Computed values

Calculations on 4H-ZnS (sheared by +1.8% between the [0001] and [1-100] axes) with HSE06 yield a mean nearest-neighbor separation of 2.345 Å, a shortest S nearest-neighbour distance of 2.344 Å and a largest S–ligand distance in the first coordination shell of 2.353 Å. Calculations on Na1 S1 Sc1 Se1 [R3m] with TASK yield a directionally averaged hole effective mass (harmonic mean) of 0.516 m0.